First-principles data

a shorted capacitor of tetragonal (P4mm) KNbO3 (001) between Ni-ended NiAl(001) electrodes, 16 cation planes thick, ending in NbO2 below and KO above, CsCl-type NiAl strained to fit the film, abrupt single-domain model, polarized toward the top interface, reached by spontaneous reversal from the opposite polarity, planes counted from the interface that the polarization points away from | r2SCAN+rVV10 (remark: not checked against measurements) | DOS(EF) of cation plane 1 0.20 per eV per cation | DOS(EF) of cation plane 2 0.0029 per eV per cation | DOS(EF) of cation plane 3 0.013 per eV per cation | DOS(EF) of cation plane 4 0.00017 per eV per cation | DOS(EF) of cation plane 5 0.0014 per eV per cation | DOS(EF) of cation plane 6 1.8e-05 per eV per cation
short-circuited metal-ferroelectric-metal capacitor with (001)-oriented Pca21 Hf0.5Zr0.5O2 and HfN(110) electrodes, 8 cation planes thick, ordered alloy, rock-salt HfN strained to the film, abrupt single-domain model, polarization relative to cubic fluorite, planes numbered from the interface the polarization points away from | r2SCAN+rVV10 (remark: not checked against measurements; the electrode is strained by up to 5.1%) | DOS(EF) of cation plane 1 0.13 per eV per cation | DOS(EF) of cation plane 2 0.0064 per eV per cation | DOS(EF) of cation plane 3 0.00083 per eV per cation | DOS(EF) of cation plane 4 0.00048 per eV per cation | DOS(EF) of cation plane 5 0.0032 per eV per cation | DOS(EF) of cation plane 6 0.029 per eV per cation
short-circuited capacitor of tetragonal P4mm PbZr0.5Ti0.5O3(001) with O-terminated IrO2(101) electrodes, 11 cation planes thick, ending in (Zr,Ti)O2, ordered alloy, rutile IrO2 strained to fit the film, abrupt single-domain model, planes counted from the interface that the polarization points away from | r2SCAN+rVV10 (remark: not checked against measurements; the electrode is strained by up to 5.9%; an electrode reconstructed) | DOS(EF) of cation plane 1 0.045 per eV per cation | DOS(EF) of cation plane 2 0.014 per eV per cation | DOS(EF) of cation plane 3 0.0014 per eV per cation | DOS(EF) of cation plane 4 0.00037 per eV per cation | DOS(EF) of cation plane 5 4.6e-05 per eV per cation | DOS(EF) of cation plane 6 1.7e-05 per eV per cation
wurtzite Al0.67Sc0.33N(0001) thin-film capacitor with its top and bottom Mo(110) electrodes shorted together, 8 cation planes thick, ordered alloy with zigzag chains of the rarer cation, bcc Mo strained to fit the film, abrupt single-domain model, with 1/3 H added for each outermost cation at its top interface, polarized toward the top interface, planes counted from the interface that the polarization points away from | r2SCAN+rVV10 (remark: not checked against measurements) | DOS(EF) of cation plane 1 0.038 per eV per cation | DOS(EF) of cation plane 2 0.0042 per eV per cation | DOS(EF) of cation plane 3 0.00053 per eV per cation | DOS(EF) of cation plane 4 8.3e-05 per eV per cation | DOS(EF) of cation plane 5 0.00023 per eV per cation | DOS(EF) of cation plane 6 0.0012 per eV per cation
wurtzite AlN(0001) film sandwiched between Ni-terminated NiSi2(001) electrodes under short-circuit conditions, 8 cation planes thick, fluorite-type NiSi2 strained to fit the film, abrupt single-domain model, polarized from bottom to top, with one N vacancy in the outermost layer at the top interface, one per 75 Å², neutral cell, planes counted from the interface that the polarization points away from | r2SCAN+rVV10 (remark: not checked against measurements; an electrode reconstructed) | DOS(EF) of cation plane 1 0.0041 per eV per cation | DOS(EF) of cation plane 2 0.00049 per eV per cation | DOS(EF) of cation plane 3 4.9e-05 per eV per cation | DOS(EF) of cation plane 4 1.4e-05 per eV per cation | DOS(EF) of cation plane 5 4.9e-05 per eV per cation | DOS(EF) of cation plane 6 0.00056 per eV per cation
TaN/o-Hf0.5Zr0.5O2/TaN stack in short circuit ((001)-oriented Pca2_1 film, Ta-terminated (111) electrodes), 8 cation planes thick, ordered alloy, rock-salt TaN strained to fit the film, abrupt single-domain model, polarization counted from cubic fluorite, with 1/2 O removed and 1/2 N added for each outermost cation at its top interface, polarized away from the top interface, planes counted from the interface that the polarization points away from | r2SCAN+rVV10 (remark: not checked against measurements; an electrode reconstructed) | DOS(EF) of cation plane 1 0.080 per eV per cation | DOS(EF) of cation plane 2 0.0065 per eV per cation | DOS(EF) of cation plane 3 0.00032 per eV per cation | DOS(EF) of cation plane 4 3.2e-05 per eV per cation | DOS(EF) of cation plane 5 6.4e-05 per eV per cation | DOS(EF) of cation plane 6 0.00085 per eV per cation